Simulation summary

GdH2Br (R-3m) was studied in r2SCAN+rVV10, where its layer thickness between outermost nuclei equals 7.15 Å, its layer strain when freed equals 0.0 %, its layer spacing in the crystal equals 10.32 Å and its shortest contact between layers equals 3.86 Å.
orthorhombic NbSe5 (Cmcm, #63) was studied in r2SCAN+rVV10, where its calculated layer band gap equals 0.00 eV.
Within r2SCAN+rVV10, the (1 3 0) face of orthorhombic BaYAgSe2S (Cmcm, #63) (Ag termination above BaS, from the bulk band edges) is found to have an electron affinity of 2.81 eV.
monoclinic InRhCl6 (C2, #5) was studied in r2SCAN+rVV10, where its energy of formation equals -1.20 eV per atom.